First-principles data

According to r²SCAN, an O atom (bonded to 1 In, 1 Ga and 1 Zn; 3.16 Å from the defect) at interstitial H (charge +1; as a hydroxyl; nearest metals Ga at 2.4 Å, Ga at 2.7 Å, Zn at 2.7 Å, Ga at 2.8 Å and Ga at 3.2 Å) in amorphous InGaZnO4 (remark: not checked against measurements; a learned potential made the glass; includes a lasting rearrangement of the glass; without the cell's charged background, about 0.2 eV higher per unit of positive charge; with the core hole its sign may differ) has an initial-state ΔBE(O 1s) vs. the O mean in the defect-free film of 0.23 eV and a defect-induced initial-state shift in the O 1s binding energy of the same atom of 0.25 eV.